Crystal & Symmetry & System & Theory & Average distance from each atom to its closest neighbor [Å] & Extent of the slab's atomic coordinates along the surface normal [Å] & Minimum nearest-neighbour distance [Å] \\
\hline
Pt2SnBi(11-20) surface & No. 187 & 10.6 Å thin film & r²SCAN & 2.712 & 8.794 & 2.641 \\
Al2CS(110) surface & No. 122 & 7.1 Å thin film & HSE06 & 1.978 & 5.636 & 1.835 \\
monoclinic InNbO4(010) surface & - & 17.4 Å thin film & HSE06 & 1.935 & 15.98 & 1.853 \\
YPo(10-10) surface & No. 225 & 3.8 Å thin film & r²SCAN & 3.060 & 3.979 & 3.001 \\